With r²SCAN+U and HSE06, we obtain for CrGaInF6 (C2, monoclinic) (remark: signs depend on the cell's orientation) a d14 coefficient of -2.0 pC/N, a d16 coefficient of 7.4 pC/N, a d21 coefficient of 3.1 pC/N, a d22 coefficient of -0.3 pC/N, a d23 coefficient of 5.5 pC/N and a d25 coefficient of 2.8 pC/N.

With r²SCAN+rVV10 and r²SCAN, we obtain for Cd2HgS3 (Cmc21, orthorhombic) (remark: signs depend on the cell's orientation) a d15 coefficient of 21.0 pC/N, a d24 coefficient of 20.6 pC/N, a d31 coefficient of 6.8 pC/N, a d32 coefficient of 7.1 pC/N and a d33 coefficient of -13.1 pC/N.

Calculations on CuNd3GeS7 (P63, hexagonal) with DFT (r2SCAN) (remark: signs depend on the cell's orientation) yield a d14 coefficient of -1.6 pC/N, a d15 coefficient of -5.9 pC/N, a d31 coefficient of -8.6 pC/N and a d33 coefficient of 19.7 pC/N.

Calculations on Zn2SeS (P3m1) with DFT (r2SCAN) (remark: signs depend on the cell's orientation) yield a d15 coefficient of 2.6 pC/N, a d22 coefficient of -1.2 pC/N, a d31 coefficient of 0.8 pC/N and a d33 coefficient of -1.2 pC/N.

Calculations on CrLi3O4 (P212121, orthorhombic) with r²SCAN+U and HSE06 (remark: signs depend on the cell's orientation) yield a d14 coefficient of 2.4 pC/N, a d25 coefficient of -2.0 pC/N and a d36 coefficient of -1.5 pC/N.

With r²SCAN+U and HSE06, we obtain for InMnBi2O6 (P1, triclinic) (remark: signs depend on the cell's orientation) a d11 coefficient of 7.6 pC/N, a d12 coefficient of -23.8 pC/N, a d13 coefficient of -5.1 pC/N, a d14 coefficient of -7.2 pC/N, a d15 coefficient of -14.4 pC/N and a d16 coefficient of 32.2 pC/N.

Calculations on Ag2BaGeSe2S2 (C2, monoclinic) with r²SCAN+rVV10 and r²SCAN (remark: signs depend on the cell's orientation) yield a d34 coefficient of 0.6 pC/N and a d36 coefficient of -2.1 pC/N.

Calculations on TeS2 (C2, monoclinic) with r²SCAN+rVV10 and r²SCAN (remark: signs depend on the cell's orientation) yield a d14 coefficient of 14.5 pC/N, a d16 coefficient of 33.0 pC/N, a d21 coefficient of 70.9 pC/N, a d22 coefficient of -116 pC/N, a d23 coefficient of 8.1 pC/N and a d25 coefficient of -49.2 pC/N.

With r²SCAN+rVV10 and r²SCAN, we obtain for CdSb2 (I4122, tetragonal) (remark: signs depend on the cell's orientation) a d14 coefficient of -6.4 pC/N.

Calculations on Ti3Ni3Te2O16 (Cm, monoclinic) with r²SCAN+U and HSE06 (remark: signs depend on the cell's orientation) yield a d11 coefficient of -4.0 pC/N, a d12 coefficient of 0.7 pC/N, a d13 coefficient of 1.6 pC/N, a d15 coefficient of 7.7 pC/N, a d24 coefficient of -2.8 pC/N and a d26 coefficient of 1.1 pC/N.

With DFT (r2SCAN), we obtain for Ba3B6O11F2 (P21, monoclinic) (remark: signs depend on the cell's orientation) a d34 coefficient of -2.7 pC/N and a d36 coefficient of 0.0 pC/N.

With DFT (r2SCAN), we obtain for NbSb3P6O24 (R3, rhombohedral) (remark: signs depend on the cell's orientation) a d11 coefficient of -3.5 pC/N, a d14 coefficient of 0.3 pC/N, a d15 coefficient of -9.1 pC/N, a d22 coefficient of 7.9 pC/N, a d31 coefficient of 0.8 pC/N and a d33 coefficient of -0.4 pC/N.

With DFT (r2SCAN), we obtain for CaAsP (C2, monoclinic) (remark: signs depend on the cell's orientation) a d14 coefficient of -2.2 pC/N, a d16 coefficient of 1.0 pC/N, a d21 coefficient of 0.0 pC/N, a d22 coefficient of 1.3 pC/N, a d23 coefficient of -1.6 pC/N and a d25 coefficient of -5.5 pC/N.

With r²SCAN+rVV10 and r²SCAN, we obtain for Al2MgTe2Se2 (C2, monoclinic) (remark: signs depend on the cell's orientation) a d34 coefficient of -3.7 pC/N and a d36 coefficient of 0.8 pC/N.

With DFT (r2SCAN), we obtain for RbSbB2O6 (Cc) (remark: signs depend on the cell's orientation) a d11 coefficient of 1.6 pC/N, a d12 coefficient of -1.2 pC/N, a d13 coefficient of -1.0 pC/N, a d15 coefficient of -0.7 pC/N, a d24 coefficient of -1.0 pC/N and a d26 coefficient of -3.0 pC/N.

With r²SCAN+rVV10 and r²SCAN, we obtain for VAg3Se4 (P-43m, cubic) (remark: signs depend on the cell's orientation) a d14 coefficient of -25.1 pC/N.

Calculations on LiClO4·3H2O (P63mc) with r²SCAN+rVV10 and r²SCAN (remark: signs depend on the cell's orientation) yield a d15 coefficient of -0.1 pC/N, a d31 coefficient of 0.4 pC/N and a d33 coefficient of 3.6 pC/N.

Calculations on ZnIn4P4S (R3m) with r²SCAN+rVV10 and r²SCAN (remark: signs depend on the cell's orientation) yield a d15 coefficient of -0.5 pC/N, a d22 coefficient of 0.4 pC/N, a d31 coefficient of -0.1 pC/N and a d33 coefficient of 0.8 pC/N.

With DFT (r2SCAN), we obtain for chalcopyrite Ga0.5Al0.5As (remark: signs depend on the cell's orientation) a d14 coefficient of -2.5 pC/N and a d36 coefficient of -2.6 pC/N.

With r²SCAN+U and HSE06, we obtain for CaMnSe2O8 (I-4m2, tetragonal) (remark: signs depend on the cell's orientation) a d15 coefficient of 10.4 pC/N and a d31 coefficient of 0.5 pC/N.

Calculations on RuScSbO6 (P42nm, tetragonal) with r²SCAN and HSE06 (remark: signs depend on the cell's orientation) yield a d15 coefficient of 2.0 pC/N, a d31 coefficient of 1.5 pC/N and a d33 coefficient of -1.7 pC/N.

With r²SCAN and PBEsol+U, we obtain for wurtzite-stannite MnCu2SiS4 (remark: signs depend on the cell's orientation) a d15 coefficient of -1.8 pC/N, a d24 coefficient of -3.6 pC/N, a d31 coefficient of -2.1 pC/N, a d32 coefficient of -1.7 pC/N and a d33 coefficient of 3.4 pC/N.

With DFT (r2SCAN), we obtain for chalcopyrite-type LiPN2 (remark: signs depend on the cell's orientation) a d14 coefficient of 1.2 pC/N and a d36 coefficient of 9.5 pC/N.

With r²SCAN and PBEsol+U, we obtain for Zr4YO9 (P1, triclinic) (remark: signs depend on the cell's orientation) a d31 coefficient of -2.5 pC/N, a d32 coefficient of -1.8 pC/N, a d33 coefficient of 1.1 pC/N, a d34 coefficient of -2.2 pC/N, a d35 coefficient of 1.0 pC/N and a d36 coefficient of -5.8 pC/N.

Calculations on ordered MgTe0.5Se0.5 (I-42d, tetragonal) with r²SCAN+rVV10 and r²SCAN (remark: signs depend on the cell's orientation) yield a d14 coefficient of -8.9 pC/N and a d36 coefficient of -8.6 pC/N.

Calculations on GaZnON (Pmc21, orthorhombic) with DFT (r2SCAN) (remark: signs depend on the cell's orientation) yield a d15 coefficient of -4.1 pC/N, a d24 coefficient of -7.0 pC/N, a d31 coefficient of -2.0 pC/N, a d32 coefficient of -3.2 pC/N and a d33 coefficient of 5.8 pC/N.

Calculations on InCrBF6 (P1, triclinic) with r²SCAN+U and HSE06 (remark: signs depend on the cell's orientation) yield a d11 coefficient of -21.3 pC/N, a d12 coefficient of 4.6 pC/N, a d13 coefficient of 31.6 pC/N, a d14 coefficient of 1.6 pC/N, a d15 coefficient of -21.8 pC/N and a d16 coefficient of 12.9 pC/N.

With DFT (r2SCAN), we obtain for Cr2ScAgO8 (I-4m2, tetragonal) (remark: signs depend on the cell's orientation) a d15 coefficient of 14.7 pC/N and a d31 coefficient of -3.5 pC/N.

Calculations on Sr3Ba3As4P2 (P-62m, hexagonal) with r²SCAN+rVV10 and r²SCAN (remark: signs depend on the cell's orientation) yield a d11 coefficient of -1.4 pC/N.

Calculations on CuBSeS (Cc) with DFT (r2SCAN) (remark: signs depend on the cell's orientation) yield a d11 coefficient of -0.9 pC/N, a d12 coefficient of -0.3 pC/N, a d13 coefficient of 0.7 pC/N, a d15 coefficient of 0.4 pC/N, a d24 coefficient of -0.4 pC/N and a d26 coefficient of 0.9 pC/N.

With r²SCAN and HSE06, we obtain for MnBa2Se2F2 (P-4m2, tetragonal) (remark: signs depend on the cell's orientation) a d15 coefficient of 2.1 pC/N and a d31 coefficient of 1.5 pC/N.

Calculations on HgTl2SiSe4 (I-42m, tetragonal) with r²SCAN+rVV10 and r²SCAN (remark: signs depend on the cell's orientation) yield a d14 coefficient of 47.2 pC/N and a d36 coefficient of 39.9 pC/N.